crystal; system; theory; remark; thermochemical threshold energy at 0 K [eV]
process HCOOH(g) + e⁻ → HOCH(g) + O⁺(g) + 2e⁻; parent molecule: formic acid; PBE0-D3(BJ)//ωB97X-D3(BJ); -; 21.48
electron-impact ion-pair formation from gas-phase BH2(OH) yielding BH2⁺ and OH⁻; -; r2SCAN-D4//ωB97X-D3(BJ); not checked against measurements; 13.19
dissociative electron attachment to gas-phase InH2(PH3) yielding H⁻ and InH(PH3); -; r2SCAN-D4//ωB97X-D3(BJ); not checked against measurements; 1.02
electron-induced ionization and fragmentation of an isolated As(SiH3)2 molecule into a rearranged As(SiH3)⁺ ion and a neutral SiH3 fragment (2 outgoing electrons); -; r2SCAN-D4//ωB97X-D3(BJ); not checked against measurements; 10.90
dissociative electron capture by gaseous Ru(CO)4(PH3) to form the Ru(CO)3(PH3)⁻ anion and neutral CO; -; B2GP-PLYP-D3(BJ)//ωB97X-D3(BJ); not checked against measurements; -0.07
the gas-phase dissociative electron attachment e⁻ + TaF5(thf) → TaF5⁻ + THF; thf: tetrahydrofuran; B2GP-PLYP-D3(BJ)//ωB97X-D3(BJ); not checked against measurements; 0.29
gas-phase dissociative ionization e⁻ + SH(OMe) → S(OMe)⁺ + H + 2 e⁻; -; B2GP-PLYP-D3(BJ)//ωB97X-D3(BJ); not checked against measurements; 11.94
dissociative electron attachment to gas-phase VO(NH2)2 yielding O⁻ and V(NH2)2; -; PBE0-D3(BJ)//ωB97X-D3(BJ); not checked against measurements; 5.00
gas-phase ion-pair formation e⁻ + InCl2(OPh) → InCl(OPh)⁺ (rearranged) + Cl⁻ + e⁻; -; ωB97M-V//ωB97X-D3(BJ); not checked against measurements; 7.54
the gas-phase dissociative electron attachment e⁻ + YOCl → YCl⁻ + O; -; r2SCAN-D4//ωB97X-D3(BJ); not checked against measurements; 6.11
the gas-phase dissociative electron attachment e⁻ + Fe(allyl) → Fe⁻ + allyl; -; PBE0-D3(BJ)//ωB97X-D3(BJ); "not checked against measurements; a ground state's spin is unsure"; 1.21
dissociative electron ionisation of isolated SbOBr3 to SbOBr2⁺ + Br + 2e⁻ (cation rearranged); -; B2GP-PLYP-D3(BJ)//ωB97X-D3(BJ); not checked against measurements; 10.99
reaction NbF5(NH3)(g) + e⁻ → NbF5(g) + NH3⁺(g) + 2e⁻; -; ωB97M-V//ωB97X-D3(BJ); not checked against measurements; 11.31
electron-impact ion-pair formation from gas-phase FeCl2(CO)4 giving FeCl(CO)4⁺ and Cl⁻; -; ωB97M-V//ωB97X-D3(BJ); "not checked against measurements; a ground state's spin is unsure"; 7.09
dissociative electron attachment to gas-phase GeHCl yielding H⁻ and GeCl; -; CCSD(T)//ωB97X-D3(BJ); not checked against measurements; 2.08
gas-phase dissociative ionization e⁻ + GaMeEt → GaMe + C2H5⁺ + 2 e⁻; -; PBE0-D3(BJ)//ωB97X-D3(BJ); not checked against measurements; 9.39
gas-phase dissociative electron attachment e⁻ + HiPr-amd → CH3CHNHC(CH3)NCH(CH3)2⁻ + CH3; parent molecule: N,N'-diisopropylacetamidine; PBE0-D3(BJ)//ωB97X-D3(BJ); not checked against measurements; 3.27
electron-impact ion-pair formation from gas-phase MoOBr3 giving MoOBr2⁺ and Br⁻; -; B2GP-PLYP-D3(BJ)//ωB97X-D3(BJ); not checked against measurements; 8.46
the gas-phase dissociative electron attachment e⁻ + Re(O)Me → ReMe + O⁻; -; r2SCAN-D4//ωB97X-D3(BJ); "not checked against measurements; includes a large, rough spin-orbit shift"; 5.45
gas-phase dissociative ionization e⁻ + Ir(MeCp)(CO)2 → Ir(CO)2 + MeCp⁺ + 2 e⁻; -; PBE0-D3(BJ)//ωB97X-D3(BJ); "not checked against measurements; a ground state's spin is unsure"; 12.00
reaction NbCl5(AsH3)(g) + e⁻ → NbCl5(g) + AsH3⁺(g) + 2e⁻; -; r2SCAN-D4//ωB97X-D3(BJ); not checked against measurements; 10.07
gas-phase dissociative electron attachment e⁻ + GaMe2(OtBu) → GaMe(OtBu)⁻ + CH3; -; B2GP-PLYP-D3(BJ)//ωB97X-D3(BJ); not checked against measurements; 1.73
reaction SnCl(NH2)2(g) + e⁻ → SnCl(NH2)(g) + NH2⁺(g) + 2e⁻; -; B2GP-PLYP-D3(BJ)//ωB97X-D3(BJ); not checked against measurements; 12.18
the gas-phase dissociative electron attachment e⁻ + TaCl4(dmae) → TaCl4 + dmae⁻; dmae: 2-dimethylaminoethoxo; ωB97M-V//ωB97X-D3(BJ); not checked against measurements; 3.15
the gas-phase dissociative electron attachment e⁻ + ReCl5 → ReCl4⁻ + Cl; -; r2SCAN-D4//ωB97X-D3(BJ); not checked against measurements; -0.37
dissociative electron ionisation of an isolated GeO(OH) molecule into Ge(OH)⁺, atomic oxygen and 2 outgoing electrons; -; PBE0-D3(BJ)//ωB97X-D3(BJ); not checked against measurements; 10.98
gas-phase dissociative ionization e⁻ + SiCl(OEt) → Si(OEt) + Cl⁺ + 2 e⁻; -; PBE0-D3(BJ)//ωB97X-D3(BJ); not checked against measurements; 17.57
gas-phase dissociative ionization e⁻ + Mo(NtBu)2(NMe2)2 → Mo(NtBu)(NMe2)2 + NtBu⁺ (rearranged) + 2 e⁻; -; r2SCAN-D4//ωB97X-D3(BJ); "not checked against measurements; a ground state's spin is unsure"; 10.86
gas-phase dissociative electron attachment e⁻ + PhCOOH → Ph + HOCO⁻; parent molecule: benzoic acid; B2GP-PLYP-D3(BJ)//ωB97X-D3(BJ); not checked against measurements; 3.23
the gas-phase dissociative ionization e⁻ + MgEt(NH2) → MgEt⁺ + NH2 + 2 e⁻; -; ωB97M-V//ωB97X-D3(BJ); not checked against measurements; 10.00
process SOCl2(g) + e⁻ → SOCl(g) + Cl⁺(g) + 2e⁻; -; PBE0-D3(BJ)//ωB97X-D3(BJ); not checked against measurements; 15.16
gas-phase dissociative electron attachment e⁻ + Mg(NH2)(NEtMe) → Mg(NH2) + NEtMe⁻; -; PBE0-D3(BJ)//ωB97X-D3(BJ); not checked against measurements; 2.26